First-principles data

otherwise H-terminated Si(110), reaction GeH4(g) → GeH3* + H* (dissociative adsorption) at two bonded surface atoms (bare Si and bare Si), 1.25 nm² slab cell
functional: rev-vdW-DF2//r2SCAN+rVV10
remark: r2SCAN+rVV10 missed its lab check on barriers
forward reaction barrier from the adsorbed state: 0.47 eV
apparent activation energy (TS relative to the separated reactants): 0.11 eV
reverse barrier height E_b,rev: 2.38 eV
overall activation energy, largest rise from any state to a later one: 0.47 eV

methylated amorphous SiO2 (a model of SiOCH), with 2.8 Si-CH3 and 1.4 OH per nm², carrying the product of O-H* + Ru(dmbd)(CO)3 → O-Ru(CO)3(dmbd·H)*, reaction Ru(CO)3(dmbd·H)* + H2 → Ru(CO)2(dmbd·H)(H2)* + CO, 1.45 nm² cell
functional: rev-vdW-DF2//r2SCAN+rVV10
remark: not checked against measurements; one patch of a glass that a learned potential made; the ligand could probably leave far faster unaided; the saddle may be that of another motion; the slab may have a lower form
transition-state energy relative to the adsorbed state: 1.37 eV
apparent barrier (transition state vs. separated reactants): 1.29 eV

fluorinated wurtzite ZnO(0001), with 5.6 bridging F per nm², etch step *ZnF + HF(g) → *ZnF-F + H (on 1 O) (HF splitting its H-F bond), at a site with one O that starts bonded to Zn at 1.93, Zn at 1.93, Zn at 1.93 and Zn at 1.98 Å, 1.08 nm² cell
functional: HSE06-D3(BJ)//r2SCAN+rVV10
remark: not checked against measurements; a barrierless path may exist; the polar slab has an unscreened field
ΔE‡ relative to the adsorbed reactants: 1.34 eV
E(TS) − E(separated reactants): 0.39 eV
back-reaction barrier: 0.51 eV

a-HfO2 with an OH site density of 6.7 sites/nm², reaction BuNH2 → C4H10N* + H* (by N-H scission; BuNH2 = butylamine), lateral cell area: 1.19 nm²
functional: ωB97M-V//r2SCAN+rVV10
remark: r2SCAN+rVV10 missed its lab check on barriers; a lower path may exist; one patch of a glass that a learned potential made
transition-state energy relative to the adsorbed state: 1.33 eV
apparent barrier (transition state vs. separated reactants): -0.24 eV

H-terminated Ge(100)-(2×1) (one H per dimer atom), etch step (*Ge)2(*GeH)GeH + NH3(g) → (*Ge)(*GeH)GeH(NH2) + *GeH (NH3 breaking the Ge-Ge back bond), periodic slab with a lateral area of 1.28 nm²
functional: r2SCAN+rVV10
remark: this method missed its lab check on barriers
ΔE‡ relative to the adsorbed reactants: 1.71 eV
E(TS) − E(separated reactants): 1.44 eV
back-reaction barrier: 0.49 eV
overall activation energy (maximum energy increase from any state to any subsequent state): 1.71 eV

clean TiN(100), reaction Si(nBu)(OH)3 → C4H11O3Si* + H* (by O-H scission, with the H going to the surface's N; Si(nBu)(OH)3 = butyltrihydroxysilane), lateral cell area: 1.16 nm²
functional: r2SCAN+rVV10
remark: this method missed its lab check on barriers
transition-state energy relative to the adsorbed state: 0.63 eV
apparent barrier (transition state vs. separated reactants): -1.55 eV

otherwise clean Si0.5Ge0.5(001)-2×1, strained to the lattice of Si (−2.0%), reaction SiH2* → SiH* + H* (decomposition of an adsorbed fragment; the group's H moves to a surface Si atom that is two bonds from its site) bridging the two atoms of one dimer (Si and Si), 2.36 nm² cell
functional: HSE06-D3(BJ)//r2SCAN+rVV10
remark: r2SCAN+rVV10 missed its lab check on barriers; one random arrangement of the alloy
E_a: 1.28 eV
reverse barrier height E_b,rev: 1.05 eV

bare Mo(110), reaction CF3C2H4SH → C3H4F3S* + H* (by C-H scission), 1.12 nm² cell
functional: rev-vdW-DF2//r2SCAN+rVV10
remark: r2SCAN+rVV10 missed its lab check on barriers
transition-state energy relative to the adsorbed state: 0.65 eV
apparent barrier (transition state vs. separated reactants): -1.06 eV